1. GeS4Sc2 [R-3m]: PET-OMat-S+D3(BJ) (machine-learned potential) energy of formation -0.87 eV/atom
2. AlSrZn3 [I4mm]: DFT-PBEsol energy of formation -0.21 eV/atom
3. GaSb3Se4Te2 [Cm]: DFT (LDA) (remark: doubtful: the gap is so narrow that the bands may be inverted) hole mass (harmonic mean over directions) 0.284 m_e
4. Al2PtSr [R3m]: PET-OMat-S (machine-learned potential) shear modulus (Hill average) 30.97 GPa, Young's modulus (Hill average) 79.47 GPa, elastic constant C11 147.1 GPa, elastic constant C12 50.86 GPa, elastic constant C13 27.36 GPa, elastic constant C33 78.56 GPa
5. CaGaZr [P4/nmm]: DFT-HSE06 density of states within about 0.2 eV of the Fermi level 0.452 states/eV per atom, shear modulus (Hill average) 20.23 GPa, Young's modulus (Hill average) 53.31 GPa, elastic constant C11 85.39 GPa, elastic constant C12 11.89 GPa, elastic constant C13 45.23 GPa
6. Pb3CdSe4 [R-3m]: DFT-r2SCAN lowest optical phonon at the zone centre (negative if imaginary) 37.76 cm⁻¹
7. Ca3SeC3 [P-6m2]: DFT-r2SCAN (remark: without LO-TO splitting) top optical phonon 1734 cm-1
8. GeSi3Sn4 [R3m]: BEEF-vdW (remark: doubtful) density of states within about 0.2 eV of the Fermi level 0.184 states/eV per atom
9. BaCaHgSb2 [Cmc21]: DFT-r2SCAN (remark: without LO-TO splitting) top optical phonon 212 cm-1
10. Cu2MgTa [Pmmm]: DFT-PBEsol bulk modulus 120 GPa
11. CuMgY2 [P4mm]: N12 density of states within about 0.2 eV of the Fermi level 1.492 states/eV per atom, mean Fermi velocity 2.566 10⁵ m/s
12. AuLuPtRh [Pmmm], using the ScRhPtAu cell parameters: DFT-r2SCAN lowest optical phonon at the zone centre (negative if imaginary) 110.8 cm⁻¹
13. Ca3LaSr2 [P4/mmm]: PET-MAD-S 1.6 (machine-learned potential) bulk modulus 14 GPa
14. CLu2Zn [P63/mmc], using the Sc2ZnC cell parameters: BEEF-vdW density of states within about 0.2 eV of the Fermi level 0.808 states/eV per atom
15. Ce4Mn4SiGe3 [I4mm], at 20 GPa: MACE-MPA-0 (machine-learned potential) volume 16.1 Å³/atom
16. CuNO3 [R-3c]: DFT-PBEsol elastic Debye temperature 333.8 K